DFT results

With PBEsol, we obtain for rhombohedral SnSc2Se [R-3m] (with the lattice vectors of Sc2GeSe) a density of states within about 0.2 eV of the Fermi level of 0.451 states/eV per atom and a mean Fermi velocity of 3.729 10⁵ m/s.

With HSEsol, we obtain for tetragonal CuRhIr2 [I-4m2] a density of states within about 0.2 eV of the Fermi level of 0.713 states/eV per atom and a mean Fermi velocity of 5.003 10⁵ m/s.

Calculations on rhombohedral TaSe2 (tantalum diselenide) [R-3m] (under biaxial strain of +3% in the (0001) plane) with HSE06+D3(BJ) yield a density of states within about 0.2 eV of the Fermi level of 0.484 states/eV per atom, a mean Fermi velocity of 5.694 10⁵ m/s, an energy relative to the unstrained cell of 19.56 meV/atom and a mean in-plane stress, positive in tension of 4.943 GPa.

Calculations on PtGaGe [F-43m] with OFR2 yield a density of states within about 0.2 eV of the Fermi level of 0.331 states/eV per atom and a mean Fermi velocity of 9.180 10⁵ m/s.